DFT results

| Formula | Space group | System | Theory | Remark | Result |
|---|---|---|---|---|---|
| reaction Ti(Cp)* → Ti* + (Cp)* on Al-terminated γ-TiAl(110) | - | - | r2SCAN+rVV10//rev-vdW-DF2 | the same calculation in rev-vdW-DF2 missed its lab check; the energy of spin polarization is rev-vdW-DF2's; the slab's lower magnetic state isn't used | activation energy from the adsorbed reactant 2.72 eV |
| bixbyite In2O3 | Ia-3 | pair made of a substitutional nitrogen impurity at the oxygen site and a vacant indium site, charge +4, C1 symmetry, local vibrational mode: the 2nd highest of 6 found about its light atoms | HSE06 at r2SCAN's lattice | its lab check passed, but had no case like this; further local modes may be missing | harmonic wavenumber ν̃ 1395 cm-1 |
| P21/c monoclinic phase of ZrO2 with Co dopants at 9.38% of cation sites and charge-neutralizing O vacancies at 4.69% of sites | - | fully relaxed Zr29Co3O61 supercell, one special quasi-random structure | HSE06 on r2SCAN+rVV10 geometries | not checked against measurements | relative energy (polar Pca2_1 phase = 0) -63.1 meV per formula unit |
| InGaZnO4 | P2/m | Li on Zn's site next to W on In's site, with its cations ordered, in its lowest form at each charge | DD-r2SCAN | not checked against measurements | relaxation volume in charge state 0 -4.8 Å3 |
| free-standing pristine monolayer 1T-ZrS2 | - | - | r2SCAN+rVV10 | - | E_HOMO vs. vacuum -6.78 eV; energy of the lowest unoccupied state referenced to the vacuum level -5.27 eV |
| amorphous multicomponent oxide with In, Ga and Zn cations in a mole ratio of 1:3:6 | - | Zn atom (bonded to 4 O; 3.59 Å from the defect) at an O vacancy holding two H (charge 0; as two H on metals; the missing O was bonded to 1 Ga and 3 Zn; nearest metals Zn at 2.0 Å, Zn at 2.1 Å, Ga at 2.6 Å, Zn at 2.8 Å and Zn at 3.3 Å) | HSE06 on r2SCAN geometries | such values missed their lab check; a learned potential made the glass | QCC C_Q for Zn-67 27.1 MHz |
| AuAl | P21/m | antisite disorder, long-range order parameter 0.76, where 1 is ordered and 0 random | DFT (PBEsol) | the perfect host distorts too; a cell changed shape, which a film might not allow | shortest Al–Al distance 2.64 Å; minimum Al–Au nearest-neighbor distance 2.47 Å; shortest Au–Au distance 2.69 Å |
| anatase-phase TiO2 with 2 Ti replaced by Y and 2 O replaced by F in a cell of 8 formula units | - | energetically most favorable arrangement found, stress-free cell (P-1), referred to ideal anatase axes with a ≤ b, mechanically clamped single-domain response at 0 K | r2SCAN+rVV10 with PBEsol's Born charges and ε∞ | this method missed its lab check; the anatase cell is partly reconstructed | smallest principal value of the zero-frequency dielectric tensor 22.7; intermediate principal static relative permittivity 38.3; largest principal component of the total (electronic + ionic) static dielectric tensor 56.2 |
| the gas-phase reaction GaMe2(SiCl3) → GaMe2 + SiCl3 | - | - | PBE0-D3(BJ) | not checked against measurements | bond-breaking enthalpy at 298 K 292.9 kJ mol⁻¹; entropy of reaction at 298 K and 1 bar 155 J/(mol K) |
| [Zr(CO3)(OH)2(H2O)3] in aqueous solution | - | pentagonal bipyramidal, singlet, ligand bound by 2 O; ligand, in any protonation state: carbonate | B3LYP-D4/C-PCM with 12 explicit outer waters | - | d_av(Zr–O_ligand) 2.207 Å; average Zr–OH bond length 2.045 Å; average Zr–O distance to the coordinated water molecules 2.253 Å; number of hydrogen bonds donated to outer-sphere water molecules 6; number of H-bonds accepted by the solute from the outer waters 4 |
| Al7BN8 | Cm | As on Al's site, an ordered alloy, on the 4b site with 4 N neighbours at a mean 1.90 Å | r2SCAN meta-GGA | - | net atomic charge of As from Bader analysis, defect charge state +2 2.29 e; net atomic charge of As from Bader analysis, defect charge state 0 1.25 e; net atomic charge of As from Bader analysis, defect charge state -2 0.09 e |
| short-circuited SrRuO3/BaTiO3/SrRuO3 (001) capacitor with a tetragonal P4mm film and RuO2-terminated electrodes | - | thickness 21 cation planes, terminated by BaO, SrRuO3 in the cubic perovskite structure strained to match the ferroelectric, abrupt junctions, single-domain state | HSE06 band edges on the r2SCAN+rVV10 line-up | this method missed its lab check; sensitive to spin; a band edge is near the Fermi level in r2SCAN+rVV10, so carriers may spill into the film | electron Schottky barrier height with polarization pointing away from the interface 1.51 eV; electron barrier height for polarization directed toward the interface 0.66 eV; p-type Schottky barrier with polarisation pointing away from the interface 1.81 eV; hole injection barrier at the electrode to which the polarization points 2.66 eV |